{"compound": "monoclinic HfO2", "space_group": "P21/c", "system": "Mn on Hf's site, charge +2, spin 5/2, about C1 symmetry, nucleus: O with 1 Mn at 2.05 Å and 2 Hf at 2.29 to 2.39 Å, 2.05 Å from the atom with the most spin", "method": "HSE06 hybrid DFT", "net p spin on the atom (in its PAW sphere) [electrons]": 0.696}
{"compound": "α-quartz SiO2", "system": "B_Si-P_Si complex, charge -1, spin 1/2, about C1 symmetry, nucleus: O with 1 B at 1.46 Å and 1 Si at 1.59 Å, 3.82 Å from the atom with the most spin", "method": "HSE06 hybrid DFT", "remark": "this charge is never the stable one", "net p spin on the atom (in its PAW sphere) [electrons]": 0.010}
{"compound": "beta-Si3N4", "space_group": "P63/m", "system": "C on Si's site, charge -3, spin 1/2, about C1 symmetry, nucleus: N with 3 Si at 1.66 to 1.89 Å, 2.51 Å from the atom with the most spin", "method": "HSE06 hybrid DFT", "remark": "this charge is never the stable one", "net p spin on the atom (in its PAW sphere) [electrons]": 0.021}